* PbBrCl3 (C2/m, #12): r2SCAN+rVV10 wavenumber of the lowest optical phonon at the Γ point 25 1/cm, highest phonon frequency at Γ with the non-analytical term correction 319 1/cm
* Mg2P2Se6 (R-3, #148): r2SCAN+rVV10 wavenumber of the lowest optical phonon at the Γ point 57 1/cm, highest phonon frequency at Γ with the non-analytical term correction 495 1/cm, smallest principal static dielectric constant 5.05
* h-RuZrAs: r²SCAN wavenumber of the lowest optical phonon at the Γ point -26 1/cm, highest zone-centre vibrational wavenumber excluding the longitudinal-optical (LO) shift 261 1/cm
* GeI2 (P63mc, #186): r2SCAN+rVV10 wavenumber of the lowest optical phonon at the Γ point 17 1/cm, highest phonon frequency at Γ with the non-analytical term correction 189 1/cm, average frequency ω_avg of the polar lattice vibrations 62 1/cm
* Ga2PtSe4 (I4/m, #87): r2SCAN+rVV10 wavenumber of the lowest optical phonon at the Γ point 85 1/cm, highest phonon frequency at Γ with the non-analytical term correction 291 1/cm, inverse effective dielectric constant (1/ε∞ − 1/ε_0) 0.0251
* LuNa3F6 (Cm, #8): r2SCAN+rVV10 wavenumber of the lowest optical phonon at the Γ point 67 1/cm, highest phonon frequency at Γ with the non-analytical term correction 459 1/cm
* HfLu2K2O6 (C2/m, #12): r2SCAN+rVV10 wavenumber of the lowest optical phonon at the Γ point 82 1/cm, highest phonon frequency at Γ with the non-analytical term correction 603 1/cm
* HoOCl (P4/nmm, #129): r2SCAN+D4 wavenumber of the lowest optical phonon at the Γ point 100 1/cm, highest phonon frequency at Γ with the non-analytical term correction 590 1/cm, smallest principal static dielectric constant 10.35
* AuCsSe (Cmcm, #63): r2SCAN+rVV10 wavenumber of the lowest optical phonon at the Γ point 14 1/cm, highest phonon frequency at Γ with the non-analytical term correction 240 1/cm
* Al3Li4Si3O12Br sodalite: r2SCAN+rVV10 wavenumber of the lowest optical phonon at the Γ point 71 1/cm, highest phonon frequency at Γ with the non-analytical term correction 1053 1/cm
* GaYS2 (R-3m, #166): r2SCAN+rVV10 wavenumber of the lowest optical phonon at the Γ point 52 1/cm, highest phonon frequency at Γ with the non-analytical term correction 308 1/cm, average frequency ω_avg of the polar lattice vibrations 74 1/cm
* SnCs2P2 (Ibam, #72): r2SCAN+rVV10 wavenumber of the lowest optical phonon at the Γ point 39 1/cm, highest phonon frequency at Γ with the non-analytical term correction 333 1/cm
* AlRbF4 (P4/mmm, #123): r2SCAN+rVV10 wavenumber of the lowest optical phonon at the Γ point 86 1/cm, highest phonon frequency at Γ with the non-analytical term correction 779 1/cm
* SnBi2Tl2O6 (P-3, #147): r2SCAN+rVV10 wavenumber of the lowest optical phonon at the Γ point 48 1/cm, highest phonon frequency at Γ with the non-analytical term correction 606 1/cm, average frequency ω_avg of the polar lattice vibrations 135 1/cm
* high-temperature monoclinic BiPO4: r2SCAN+D4 wavenumber of the lowest optical phonon at the Γ point 50 1/cm, highest phonon frequency at Γ with the non-analytical term correction 1167 1/cm, smallest principal static dielectric constant 9.54
* elpasolite-type GaNaK2F6 (Fm-3m, #225): r2SCAN+rVV10 wavenumber of the lowest optical phonon at the Γ point 27 1/cm, highest phonon frequency at Γ with the non-analytical term correction 572 1/cm
* TiHf2S6 (P-31m, #162): r2SCAN+rVV10 wavenumber of the lowest optical phonon at the Γ point 57 1/cm, highest phonon frequency at Γ with the non-analytical term correction 353 1/cm, average frequency ω_avg of the polar lattice vibrations 142 1/cm
* SnTl2As2Se6 (P-3, #147): r2SCAN+rVV10 wavenumber of the lowest optical phonon at the Γ point 30 1/cm, frequency of the highest phonon mode 281 1/cm
* AgSCN (C2/m, #12): r2SCAN+D4 wavenumber of the lowest optical phonon at the Γ point 41 1/cm, highest phonon frequency at Γ with the non-analytical term correction 2212 1/cm
* SiO2 (I4/m, #87): r2SCAN+rVV10 wavenumber of the lowest optical phonon at the Γ point 52 1/cm, highest phonon frequency at Γ with the non-analytical term correction 1273 1/cm
* β-GaO(OH) (Pmn21): r2SCAN+rVV10 wavenumber of the lowest optical phonon at the Γ point 158 1/cm, highest phonon frequency at Γ with the non-analytical term correction 2904 1/cm, average frequency ω_avg of the polar lattice vibrations 323 1/cm
* 4H-PbI2 (P63mc, #186): r2SCAN+rVV10 wavenumber of the lowest optical phonon at the Γ point 15 1/cm, highest phonon frequency at Γ with the non-analytical term correction 127 1/cm, smallest principal static dielectric constant 5.62
* LiSrN (P4/nmm): r2SCAN+rVV10 wavenumber of the lowest optical phonon at the Γ point 104 1/cm, highest phonon frequency at Γ with the non-analytical term correction 565 1/cm, average frequency ω_avg of the polar lattice vibrations 184 1/cm
* BaLiP (P-6m2, #187): r2SCAN+rVV10 wavenumber of the lowest optical phonon at the Γ point 118 1/cm, highest phonon frequency at Γ with the non-analytical term correction 420 1/cm, average frequency ω_avg of the polar lattice vibrations 130 1/cm